C vacancy with N in place of Si beside it near the interface of SiO2 on the polar faces of 4H-SiC, 3.8 Å into the 4H-SiC from interface 1, the Si face, (0001), of 4H-SiC against SiO2; HISS (remark: one site in one model; the defect moves or rebonds away from this site; includes a wider rearrangement of the stack; the same calculation in HSE06 missed its lab check); transition level above valence band of 4H-SiC (-1/-2): 2.48 eV; transition level above valence band of 4H-SiC (-2/-3): 3.16 eV
O vacancy near the Al2O3/4H-SiC(0001) interface, 5.3 Å into the amorphous Al2O3 from interface 2, the C face, (000-1), of 4H-SiC against Al2O3, at a site bonded to 3 Al; DFT (r2SCAN) (remark: one site in one model; a metastable level in HSE06; not converged with the cell's size; the same calculation in HSE06 missed its lab check); transition level above valence band of 4H-SiC (+1/0): 1.39 eV